| Compound | Space group | Method | Remark | Mean interatomic distance between tantalum and its 12 nearest neighbouring atoms [Å] |
|---|---|---|---|---|
| Ir12Fe2CrTa | Pmm2 | DFT-r2SCAN | not the ground state | 2.737 |
| Ir6Mo5Ta | Pmm2 | DFT-r2SCAN | - | 2.788 |